{"compound": "film of trigonal InSiTe3(0001) on cubic SnF3(111)", "method": "r²SCAN+rVV10", "work of separation [J/m^2]": 0.167, "shortest nearest-neighbor distance across the interface [Å]": 3.18, "interfacial dipole [eV]": -0.438}
{"compound": "PbTiO3/PbHfO3 on NdScO3(001)", "method": "a dielectric-dependent hybrid + spin-orbit coupling", "remark": "this method failed a lab check: barrier for electrons", "conduction band offset of PbHfO3 with respect to PbTiO3 [eV]": 0.508}
{"compound": "P63/mmc WS2(0001) on P4/nmm CaHCl(001)", "method": "r²SCAN+rVV10 with HSE06 band edges", "valence band offset of WS2 with respect to CaHCl [eV]": 1.71, "conduction band offset of WS2 with respect to CaHCl [eV]": -1.71}
{"compound": "film of cubic HfN(100) on tetragonal CaMoO4(001)", "method": "r²SCAN+rVV10", "shortest nearest-neighbor distance across the interface [Å]": 1.95, "interfacial dipole [eV]": -1.90}
{"compound": "monolayer Bi2Te3 on TiSe2", "method": "r²SCAN+rVV10 with HSE06 band edges", "remark": "this method failed a lab check: a barrier's change between two contacts, against spectra", "Schottky barrier Φ_p [eV]": 0.373}
{"compound": "I41md NbP(101) on Imma BaPbO3(001)", "method": "r²SCAN+rVV10 with HSE06 band edges", "remark": "this method failed a lab check: a barrier's change between two metals on one substrate", "Schottky barrier Φ_n [eV]": -1.33, "Schottky barrier Φ_p [eV]": 1.85}
{"compound": "rhombohedral Sb2Te3(0001)/monoclinic HfS3(001) junction, coincidence cell 2", "method": "r²SCAN+rVV10 with HSE06 band edges", "valence band offset of Sb2Te3 with respect to HfS3 [eV]": 1.72, "conduction band offset of Sb2Te3 with respect to HfS3 [eV]": -0.00838}
{"compound": "film of tetragonal SrMoO4(001) on tetragonal CaMoO4(001)", "method": "r²SCAN+rVV10", "work of separation [J/m^2]": 1.39, "shortest nearest-neighbor distance across the interface [Å]": 2.43, "interfacial dipole [eV]": -0.387}